DFT results

bare Ir(111), surface Ir atom (bonded to 9 Ir, and to C of the adsorbate; 0.2 Å above the adsorbate-free surface's top heavy atom) beside intact adsorbed Mo(CO)6, coverage 0.98 per nm² by r²SCAN on r²SCAN+rVV10 geometries (remark: at best metastable, as a reacted form is lower) → Q_Bader of Ir (ground state) -0.05 e, Bader charge on core-ionised Ir, counting the hole's positive charge -0.19 e